Simulation summary

CaTaWO6 [P42nm], at 300 K by r²SCAN+U -> lattice thermal conductivity within one 100 nm grain (a) 5.0 W/(m K), lattice thermal conductivity within one 100 nm grain (b) 5.0 W/(m K), lattice thermal conductivity within one 100 nm grain (c) 3.5 W/(m K)
MgCaLiSiN3 [No. 12], absolute temperature 300 K by r2SCAN -> lattice thermal conductivity within one 100 nm grain (a) 4.7 W/(m K), lattice thermal conductivity within one 100 nm grain (b) 3.8 W/(m K), lattice thermal conductivity within one 100 nm grain (c) 4.6 W/(m K)
Ga2Sr3Sb4 [No. 15], absolute temperature 600 K by r²SCAN+rVV10 -> lattice thermal conductivity within one 100 nm grain (a) 0.62 W/(m K), lattice thermal conductivity within one 100 nm grain (b) 0.73 W/(m K), lattice thermal conductivity within one 100 nm grain (c) 0.52 W/(m K)
CrKP2S7 [No. 5], absolute temperature 300 K by r2SCAN -> lattice thermal conductivity within one 100 nm grain (a) 1.2 W/(m K), lattice thermal conductivity within one 100 nm grain (b) 0.64 W/(m K), lattice thermal conductivity within one 100 nm grain (c) 0.26 W/(m K)
In2O3 [No. 60], absolute temperature 300 K by r2SCAN -> lattice thermal conductivity within one 100 nm grain (a) 6.4 W/(m K), lattice thermal conductivity within one 100 nm grain (b) 6.4 W/(m K), lattice thermal conductivity within one 100 nm grain (c) 6.2 W/(m K)
Sn2CdMgAs4 [No. 82], absolute temperature 300 K by r²SCAN+rVV10 -> lattice thermal conductivity within one 100 nm grain (a) 3.2 W/(m K), lattice thermal conductivity within one 100 nm grain (b) 3.2 W/(m K), lattice thermal conductivity within one 100 nm grain (c) 2.7 W/(m K)
Al2SrSi2O8 [No. 165], absolute temperature 600 K by r2SCAN -> lattice thermal conductivity within one 100 nm grain (a) 3.6 W/(m K), lattice thermal conductivity within one 100 nm grain (b) 3.6 W/(m K), lattice thermal conductivity within one 100 nm grain (c) 2.0 W/(m K)
Ca2Mg(PO4)2·2H2O [No. 2], absolute temperature 600 K by r2SCAN -> lattice thermal conductivity within one 100 nm grain (a) 2.2 W/(m K), lattice thermal conductivity within one 100 nm grain (b) 2.4 W/(m K), lattice thermal conductivity within one 100 nm grain (c) 1.8 W/(m K)
Sc2Ba3O6 [No. 139], absolute temperature 600 K by r2SCAN -> lattice thermal conductivity within one 100 nm grain (a) 2.3 W/(m K), lattice thermal conductivity within one 100 nm grain (b) 2.3 W/(m K), lattice thermal conductivity within one 100 nm grain (c) 1.5 W/(m K)
SrCrP2O7 [P21/c], at 600 K by r²SCAN+U -> lattice thermal conductivity within one 100 nm grain (a) 1.2 W/(m K), lattice thermal conductivity within one 100 nm grain (b) 1.6 W/(m K), lattice thermal conductivity within one 100 nm grain (c) 1.5 W/(m K)
PtSc6O12 [R-3], at 300 K by r2SCAN -> lattice thermal conductivity within one 100 nm grain (a) 3.2 W/(m K), lattice thermal conductivity within one 100 nm grain (b) 3.2 W/(m K), lattice thermal conductivity within one 100 nm grain (c) 3.6 W/(m K)
ZnMg2Sb2 [No. 72], absolute temperature 300 K by r2SCAN (remark: metallic, and in good metals electrons carry most of the heat; the lattice part leaves out scattering by electrons, so may be too high) -> lattice thermal conductivity within one 100 nm grain (a) 1.1 W/(m K), lattice thermal conductivity within one 100 nm grain (b) 0.72 W/(m K), lattice thermal conductivity within one 100 nm grain (c) 1.1 W/(m K)
PbSb2O6 [P-31m], at 300 K by r2SCAN -> lattice thermal conductivity within one 100 nm grain (a) 5.9 W/(m K), lattice thermal conductivity within one 100 nm grain (b) 5.9 W/(m K), lattice thermal conductivity within one 100 nm grain (c) 1.9 W/(m K)
Al4InCuS8 [No. 160], absolute temperature 600 K by r2SCAN -> lattice thermal conductivity within one 100 nm grain (a) 1.7 W/(m K), lattice thermal conductivity within one 100 nm grain (b) 1.7 W/(m K), lattice thermal conductivity within one 100 nm grain (c) 1.9 W/(m K)
CuCrSe2 [R3m], at 300 K by r2SCAN -> lattice thermal conductivity within one 100 nm grain (a) 1.9 W/(m K), lattice thermal conductivity within one 100 nm grain (b) 1.9 W/(m K), lattice thermal conductivity within one 100 nm grain (c) 1.4 W/(m K)
AgSi2BO6 [C2/c], at 300 K by r2SCAN -> lattice thermal conductivity within one 100 nm grain (a) 3.6 W/(m K), lattice thermal conductivity within one 100 nm grain (b) 2.2 W/(m K), lattice thermal conductivity within one 100 nm grain (c) 5.7 W/(m K)
Ti2Al2BaO8 [No. 147], absolute temperature 600 K by r2SCAN -> lattice thermal conductivity within one 100 nm grain (a) 2.2 W/(m K), lattice thermal conductivity within one 100 nm grain (b) 2.2 W/(m K), lattice thermal conductivity within one 100 nm grain (c) 1.3 W/(m K)
AuAgBaGeS4 [No. 5], absolute temperature 300 K by r²SCAN+rVV10 -> lattice thermal conductivity within one 100 nm grain (a) 0.78 W/(m K), lattice thermal conductivity within one 100 nm grain (b) 0.60 W/(m K), lattice thermal conductivity within one 100 nm grain (c) 1.0 W/(m K)
Cs3Tb2Br9 [R-3c], at 300 K by r²SCAN+rVV10 -> lattice thermal conductivity within one 100 nm grain (a) 0.25 W/(m K), lattice thermal conductivity within one 100 nm grain (b) 0.25 W/(m K), lattice thermal conductivity within one 100 nm grain (c) 0.31 W/(m K)
RuFeP4 [No. 10], absolute temperature 600 K by r2SCAN -> lattice thermal conductivity within one 100 nm grain (a) 13 W/(m K), lattice thermal conductivity within one 100 nm grain (b) 17 W/(m K), lattice thermal conductivity within one 100 nm grain (c) 13 W/(m K)
Ag2Sr5O8 [No. 139], absolute temperature 600 K by r2SCAN -> lattice thermal conductivity within one 100 nm grain (a) 2.0 W/(m K), lattice thermal conductivity within one 100 nm grain (b) 2.0 W/(m K), lattice thermal conductivity within one 100 nm grain (c) 2.2 W/(m K)
InOCl [Pmmn], at 600 K by r²SCAN+rVV10 -> lattice thermal conductivity within one 100 nm grain (a) 3.6 W/(m K), lattice thermal conductivity within one 100 nm grain (b) 3.3 W/(m K), lattice thermal conductivity within one 100 nm grain (c) 0.36 W/(m K)
VFeSe2 [No. 115], absolute temperature 600 K by r²SCAN+rVV10 (remark: metallic, and in good metals electrons carry most of the heat; the lattice part leaves out scattering by electrons, so may be too high) -> lattice thermal conductivity within one 100 nm grain (a) 4.7 W/(m K), lattice thermal conductivity within one 100 nm grain (b) 4.7 W/(m K), lattice thermal conductivity within one 100 nm grain (c) 0.56 W/(m K)
Hg2GeSiAs4 [I-4], at 600 K by r²SCAN+rVV10 -> lattice thermal conductivity within one 100 nm grain (a) 0.45 W/(m K), lattice thermal conductivity within one 100 nm grain (b) 0.45 W/(m K), lattice thermal conductivity within one 100 nm grain (c) 0.40 W/(m K)